Calculated properties

r2SCAN+rVV10 run on Bi2CdSe4 (space group Fd-3m) finished: magnetic moment per atom = 0.00 Bohr magnetons per atom
PBE run on LuHfNbO6 (space group Pc, #7) finished: mean atomic volume = 12.0 Å3/atom